Computed values

r2SCAN run on amorphous In-Ga-Zn oxide (In:Ga:Zn = 1:2:1), O atom (bonded to 1 In, 1 Ga and 1 Zn; 3.27 Å from the defect) at an O vacancy (charge 0; the missing O was bonded to 2 In and 1 Ga; nearest metals Zn at 1.5 Å, Ga at 1.8 Å, In at 2.2 Å, In at 2.4 Å and In at 3.7 Å) (remark: not checked against measurements; a learned potential made the glass; with the core hole its sign may differ) finished: O 1s XPS binding energy shift (initial-state approximation) referenced to the mean of all O sites in the defect-free film = -0.23 eV, initial-state contribution to the O 1s binding energy shift, referenced to the same atom with no defect present = -0.08 eV
r2SCAN run on tetragonal HfO4Si in No. 141, silicon-silicon pair (Si_Hf–Si_Hf), charge +3, C1 symmetry, local vibrational mode: the 4th highest of 4 found about its light atoms, in a phonon gap (remark: further local modes may be missing; may lie within the host's longitudinal optical band) finished: fraction of the mode's kinetic energy on a nearby Si atom = 0.24, fractional contribution of one of the defect's two silicon atoms to the kinetic energy of the mode = 0.21, modal KE fraction (O neighbour, 1.61 Å from defect Si) = 0.16, modal KE fraction (O neighbour, 1.72 Å from defect Si) = 0.07, modal KE fraction (O neighbour, 1.64 Å from defect Si) = 0.04, modal KE fraction (O neighbour, 1.60 Å from defect Si) = 0.03